Formula; Symmetry; Case; Theory; d(Ru–Ru) (most elongated Ru–Ru bond, tensile strain ε = 10%) [angstrom]; d(Ru–Ru) (most elongated Ru–Ru bond, tensile strain ε = 10.9%) [angstrom]; d(Ru–Ru) (most elongated Ru–Ru bond, tensile strain ε = 12.5%) [angstrom]; d(Ru–Ru) (most elongated Ru–Ru bond, tensile strain ε = 15%) [angstrom]
Ru; P63/mmc; ordered alloy with Rh on 1 of 16 Ru sites, neutral Ru15Rh cell of symmetry P-6m2, in tension along [0001], other stresses relaxed; DFT-r2SCAN; 2.893; 2.952; 3.030; 3.129